Simulation summary

NiAs-type magnesium monoxide
functional: r²SCAN+SOC
theoretical direct band gap: 5.367 eV
measured: MgO (Fm-3m): band gap 7.6 eV

strontium silicofluoride in Fm-3m, no. 225, lattice fixed to that of SrTiF6
functional: mBEEF
theoretical direct band gap: 6.971 eV

Al3As4B in Amm2, no. 38
functional: PBEsol
theoretical direct band gap: 0.408 eV

ISbZn in Cmcm, no. 63
functional: HSE06+D3(BJ)
theoretical direct band gap: 1.176 eV
orientationally averaged effective hole mass (harmonic average): 0.274 mₑ